Computed values

rev-vdW-DF2 with HSE06 band edges predicts that a cobalt interstitial in wurtzite zinc(II) oxide (P6_3mc) (using elemental reference phases for the atomic chemical potentials) (remark: a lower state may be missing; not checked against measurements) has a formation energy with Fermi level in mid gap of 2.38 eV and a most stable charge with Fermi level in mid gap of 2 e.

r2SCAN gives interstitial O next to interstitial O in monoclinic ZrO2 (P21/c) (charge -2) a Bader charge of O (mean over 2 atoms 3.0 Å from the defect's centre) of -1.34 e, a Bader charge of O (one atom 3.1 Å from the defect's centre) of -1.29 e, a Bader charge of O (one atom 3.4 Å from the defect's centre) of -1.37 e, a Bader charge of O (one atom 3.5 Å from the defect's centre) of -1.36 e and a Bader charge of Zr (one atom 4.6 Å from the defect's centre) of 2.65 e.

ωB97M-V//r²SCAN+rVV10 gives the reaction [C2H3O2]* + Ru(tmm)(CO)3 → [C2H3O2]Ru(tmm)(CO)2* + CO (Ru(tmm)(CO)3 = tricarbonyl(trimethylenemethane)ruthenium) at a full inhibitor layer of acetic acid (bound by AcOH + OH* → C2H3O2* + H2O; 3.4 per nm²) on amorphous SiO2 surface bearing 4.1 OH groups per nm² (1.45 nm² supercell) (remark: not checked against measurements; an unconfirmed saddle; one patch of a glass that a learned potential made; the slab has a lower form) a transition-state energy (relative to the separated reactants) of 1.07 eV and an activation barrier (from the adsorbed state) of 1.73 eV.

HSE06 on r²SCAN geometries gives a Zn atom (bonded to 4 O at 1.93 to 2.00 Å) in a-InGaZnO4 (cooling rate 270 K/ps) (quenched, defect-free, sample ID 7) (remark: such values missed their lab check; a learned potential made the glass) a quadrupole coupling C_Q of ⁶⁷Zn of 12.3 MHz.

r²SCAN+rVV10//rev-vdW-DF2 gives the W(110) surface reaction step AlH3Cl(s) + WCl4(s) → WHCl4(s) + AlH2Cl(s), with (s) denoting an adsorbed surface species (remark: the same calculation in rev-vdW-DF2 missed its lab check; only an estimate, as no saddle converged) an activation barrier from the separately adsorbed reactants of 0.72 eV.

rev-vdW-DF2 predicts that the reaction Ir(MeCp)(chd)* → Ir(chd)* + (MeCp)* on Ir(111) precovered with 5.0 O per nm² (1.61 nm² cell, chd: 1,3-cyclohexadiene) (remark: this method missed its lab check on clean surfaces' barriers; the barrier may be too high, as the path starts above the reactants' lowest state; any barrier to entering the layer is left out; DFT didn't follow the whole path) has an energy of the transition state relative to the gas-phase reactant of -0.59 eV.

r²SCAN-D4//ωB97X-D3(BJ) predicts that gaseous IrF(CO)⁺ (doublet, cation of: carbonylfluoroiridium) has an electronic energy of the quartet relative to the doublet of 0.31 eV.

RPBE-D3//r²SCAN+rVV10 gives N2H4 on NH2/H-terminated Si(100)-(2×1), one of each per dimer, with the NH2 groups all on one side of the dimer row (adsorbed as the whole molecule, 0.85 per square nanometre) (remark: not checked against measurements) an adsorption energy (negative if bound) of -0.44 eV.

ωB97M-V//ωB97X-D3(BJ) predicts that dissociative electron capture by gaseous Zn(GeH3)Cl to give Zn(GeH3) + Cl⁻ (remark: not checked against measurements) has a thermochemical threshold energy at 0 K of 0.96 eV.

PBEsol ΔSCF on r²SCAN+rVV10 geometries predicts that a surface Hf atom (bonded to 3 O and 4 F, and to O of the adsorbate; 2.1 Å below the adsorbate-free surface's top heavy atom) beside intact adsorbed MoO2Cl2 on monoclinic HfO2(-111) fluorinated to 18.3 F atoms/nm² (coverage = 0.76/nm2) (remark: its lab check passed, but had no case like this; the surface is metastable, as it has a lower form; a bond of the surface opens; less sure for a transition metal in a compound) has a core-level Hf 4f7/2 binding-energy shift (relative to the substrate's own line) of 0.86 eV.

detailed balance with unit sticking on rev-vdW-DF2 predicts that CF4_ads on molybdenum (110) (remark: this method missed its lab check on binding energies) has a log10 of the desorption rate constant in s⁻¹ (200 °C) of 13.6, a log10 of the desorption rate constant in s⁻¹ (300 °C) of 13.6 and a log10 of the desorption rate constant in s⁻¹ (400 °C) of 13.6.

B2GP-PLYP-D3(BJ)//ωB97X-D3(BJ) gives the gas-phase electron-impact dissociative ionization SnHF2 + e⁻ → F⁺ + SnHF + 2e⁻ (remark: not checked against measurements) a thermochemical threshold energy at 0 K of 20.80 eV.

r²SCAN ΔSCF predicts that a carbon interstitial paired with a hydrogen interstitial in 4H-silicon carbide (4H polytype, charge +1, on the C site with 4 Si at 1.88 to 1.90 Å, atom: C with 1 H at 1.09 Å, 1 C at 1.34 Å and 2 Si at 1.86 Å, part of the defect) (remark: such values missed their lab check) has an initial-state part of the C 1s shift (relative to the mean over C's sites in the perfect crystal) of 1.12 eV and a final-state (screening) part of the C 1s shift (relative to the mean over C's sites in the perfect crystal) of 0.22 eV.

r²SCAN + Kubo-Greenwood on PBEsol geometries gives randomly located oxygen interstitial defects (O_i) in niobium disilicide (NbSi2) (P6_222) (c = 12.2/100 per lattice site, no phonons, direction-averaged) (remark: not checked against measurements) a residual resistivity of 296 μΩ cm and a residual resistivity per defect concentration of 24 μΩ cm per % of sites.

r²SCAN-D4//ωB97X-D3(BJ) gives gaseous MoCl2(CO) (name: carbonyldichloromolybdenum) (remark: a ground state's spin is unsure) an electronic energy of the triplet relative to the quintet of 0.00 eV.

r2SCAN gives interstitial B at the Σ5 (310)[001] symmetric tilt grain boundary in CsCl-type NiAl (most stable interstitial site, one solute atom per 0.78 nm²) (remark: not checked against measurements) a segregation energy from an interstitial site in bulk NiAl (negative if bound) of -3.61 eV.

scalar-relativistic LDA gives a free pair of neutral fluorine and vanadium atoms (lowest potential curve found, separated-atom asymptote set to zero) (remark: not checked against measurements) an interaction energy (0.4 Å apart) of 891.2 eV, an interaction energy (0.45 Å apart) of 644.0 eV, an interaction energy (0.5 Å apart) of 461.9 eV, an interaction energy (0.6 Å apart) of 240.4 eV, an interaction energy (0.7 Å apart) of 130.8 eV and an interaction energy (0.8 Å apart) of 74.62 eV.

rev-vdW-DF2 gives SiF2 on clean RuAl(110) (adsorbed as the whole molecule, 1.00 per square nanometre) (remark: the same calculation in r2SCAN+rVV10 missed its lab check) an adsorption energy (negative if bound) of -2.97 eV.

r²SCAN+rVV10 gives polar o-ZrO2 co-doped on the cation sublattice with In (3.12%) and Nb (3.12%) (fully relaxed, single Zr30InNbO64 SQS) an effective coordination number of O of 3.4 and a mean bond length of O of 2.141 Å.

ωB97M-V//ωB97X-D3(BJ) predicts that gaseous GeN (name: germanium mononitride) (remark: not checked against measurements; unsure, as CCSD(T) disagrees) has a vertical electron affinity of 2.52 eV, an adiabatic electron affinity of 2.61 eV and an anion vertical detachment energy of 2.69 eV.

harmonic transition-state theory on r²SCAN+rVV10//rev-vdW-DF2 predicts that the reaction Ta(CH3)2Cl* → Ta(CH3)Cl* + CH3* on Si-terminated TaSi2(10-12) (remark: the same calculation in rev-vdW-DF2 missed its lab check on barriers) has a log10 of the backward rate constant in s⁻¹ (300 °C, per site at unit coverages) of 0.5.

scalar-relativistic PBE0 predicts that a free pair of neutral chlorine and tin atoms (lowest potential curve found, separated-atom asymptote set to zero) (remark: not checked against measurements) has an interaction energy (0.25 Å apart) of 8921.4 eV, an interaction energy (0.3 Å apart) of 5960.0 eV, an interaction energy (0.35 Å apart) of 4070.4 eV, an interaction energy (0.4 Å apart) of 2853.8 eV, an interaction energy (0.45 Å apart) of 2067.5 eV and an interaction energy (0.5 Å apart) of 1540.9 eV.

r2SCAN predicts that an H atom (of a hydroxyl; nearest O at 1.065 and 1.36 Å; its O has In at 2.15 Å (which has 6 O), In at 2.24 Å (5 O), In at 2.36 Å (6 O)) at interstitial H (charge +1; as a hydroxyl; nearest metals In at 2.6 Å, In at 2.6 Å, In at 2.7 Å, In at 2.8 Å and In at 2.8 Å) in amorphous In-Zn-O with In:Zn = 1:1 (remark: such values missed their lab check, which had only other elements; a learned potential made the glass; includes a lasting rearrangement of the glass) has a quadrupole coupling C_Q of ²H of 0.087 MHz and a field-gradient asymmetry η of 0.03.

r²SCAN+rVV10 predicts that Al0.75Sc0.25N, layered hexagonal, buckling suppressed by constraint, Gd dopant on 2.08% of cation sites (fully relaxed, single Al35Sc12GdN48 SQS) (remark: not checked against measurements) has an energy relative to the wurtzite phase of 123.9 meV per formula unit.

ωB97M-V//ωB97X-D3(BJ) gives the gas-phase dissociation Si(nPr)F2⁺ → SiF2⁺ + nPr (remark: not checked against measurements) a dissociation energy at 0 K of 5.24 eV.

ωB97M-V//ωB97X-D3(BJ) gives gaseous InMe3 (name: trimethylindium (TMIn)) a root-mean-square radius of the extra electron's orbital in the relaxed anion of 2.4 Å.

PBEsol + Boltzmann transport with a constant mean free path predicts that Ba3Li4Sb4 (Immm) (r2SCAN-relaxed structure, a < b < c) (remark: the same calculation in r2SCAN missed its lab check; without dispersion, so weakly bound layers or chains may lie too far apart; it has a gap, or nearly one, in some functional, so may be no metal; a component's sign depends on the scattering that is assumed; so anisotropic that a polycrystal's value can lie far from the mean) has an ordinary weak-field Hall coefficient at 295 K (negative if electron-like) (field along a) of 80.3 ×10⁻¹⁰ m³/C, an ordinary weak-field Hall coefficient at 295 K (negative if electron-like) (field along b) of 308 ×10⁻¹⁰ m³/C, an ordinary weak-field Hall coefficient at 295 K (negative if electron-like) (field along c) of 39.5 ×10⁻¹⁰ m³/C and an ordinary weak-field Hall coefficient at 295 K (negative if electron-like) (averaged over directions) of 143 ×10⁻¹⁰ m³/C.

r2SCAN gives the oxygen vacancy paired with a hydrogen interstitial in HZO (HfZrO4) (Pc) (polar orthorhombic phase, Hf and Zr in alternate (001) planes, charge +1, at a 3-fold site of O, C1 symmetry, local vibrational mode: the highest of 3) (remark: the H fills the vacancy; the structure may be metastable in r2SCAN) a share of the mode's kinetic energy (on the defect's H) of 0.97.

LDA gives an anatase TiO2 supercell of 8 formula units with 1 Ti replaced by Pb and 1 O vacancy (lowest-energy configuration found, relaxed at zero stress, space group Cm, ideal anatase axes a ≤ b, single domain, clamped, 0 K) (remark: the same calculation in r2SCAN+rVV10 missed its lab check; the anatase cell is partly reconstructed) a mean static permittivity of 28.5, a static permittivity along a of 33.6, a static permittivity along b of 28.4 and a static permittivity along c of 23.6.

r²SCAN+rVV10 gives the reaction Ti-O + H2O → Ti-OH + H-O of one molecule with one Ti-O bond in a-TiSi2O6 (one site selected for a low-lying transition state and product, d(Ti–O) = 2.18 Å, ∠Ti–O–Ti = 92° and 98° involving this bond, attacked Ti with 6 O neighbors, leaving O with 3 Ti) (remark: this method missed its lab check on reaction energies; a learned potential made the glass; other bonds change too; the search is unsure in glasses with a metal) a reaction energy (from the free gas and the empty glass, negative if favourable) of -1.66 eV.

r²SCAN+rVV10 predicts that Ag_3 cluster adsorbed on Al(111) (most stable flat-lying geometry) has a shortest Ag-Ag distance within the cluster of 2.80 Å, a shortest distance to a surface Al atom of 2.61 Å, a net Hirshfeld spin moment on the cluster of 0.0 μB and an adhesion energy against the free cluster frozen in this shape (positive if bound) of 5.28 eV.

a collision-limit estimate on PBE0-D3(BJ) gives the gas-phase reaction Lu(NMe2)3 → Lu(NMe2)2 + NMe2 (remark: not checked against measurements) a log10 of an upper bound on the high-pressure rate constant in s⁻¹ (200 °C) of -15.5, a log10 of an upper bound on the high-pressure rate constant in s⁻¹ (300 °C) of -9.3 and a log10 of an upper bound on the high-pressure rate constant in s⁻¹ (400 °C) of -5.1.